Q: What does r2SCAN meta-GGA give for a (105) slab of ErFe2Si2 (space group I4/mmm, no. 139)?
A: The surface energy σ is 1.91 J m-2.

Task: estimate the r2SCAN meta-GGA result for a (001) slab of ScSe2 (space group C2/m, no. 12).
Answer: surface energy σ 0.38 J m-2

Task: estimate the r2SCAN meta-GGA result for a (-311) slab of Ge15RuTe8Se8 (space group P1, no. 1) (remark: may be polar).
Answer: surface energy σ 0.23 J m-2

Task: estimate the r2SCAN+rVV10 result for a (101) slab of witherite (BaCO3).
Answer: surface energy σ 0.56 J m-2

Q: What does r2SCAN+rVV10 give for a (221) slab of Ag2CdGeTe3Se (space group Cm, no. 8)?
A: The surface energy σ is 0.40 J m-2.

Task: estimate the r2SCAN+rVV10 result for a (210) slab of Sr4SnAs4 (space group P-43n, no. 218) (remark: may be polar).
Answer: surface energy σ 0.83 J m-2

Q: What does r2SCAN meta-GGA give for a (11-2) slab of Sr2AgIn3 (space group Cm, no. 8) (remark: perhaps lowered by a distortion)?
A: The surface energy σ is 0.67 J m-2.

Task: estimate the r2SCAN meta-GGA result for the (130) surface of MgB (space group Cmcm).
Answer: surface energy σ 0.90 J m-2

Task: estimate the r2SCAN meta-GGA result for the (111) surface of U4Ni2C5 (space group Pmmm).
Answer: surface energy σ 1.42 J m-2

Task: estimate the r2SCAN+rVV10 result for a (100) slab of Hg2CdSe2S (space group Cmc21, no. 36).
Answer: surface energy σ 0.28 J m-2

Task: estimate the DFT (PBEsol) result for a (0001) slab of Zr5Sn3C (space group P63/mcm, no. 193).
Answer: surface energy σ 1.82 J m-2

Task: estimate the r2SCAN+rVV10 result for a (10-12) slab of Sc2BiTe (space group P-6m2, no. 187).
Answer: surface energy σ 0.96 J m-2

Q: What does r2SCAN+rVV10 give for a (100) slab of NbGaGe (space group Fdd2, no. 43)?
A: The surface energy σ is 2.09 J m-2.

Q: What does r2SCAN meta-GGA give for a (11-1) slab of ordered RbNa2SbTe0.125Se3.875 (space group Cm, no. 8)?
A: The surface energy σ is 0.26 J m-2.

Task: estimate the r2SCAN meta-GGA result for the (121) surface of Sc3Se (space group Pnma).
Answer: surface energy σ 1.14 J m-2

Q: What does r2SCAN meta-GGA give for a (001) slab of MoSi2-type Zr2Pd?
A: The surface energy σ is 1.67 J m-2.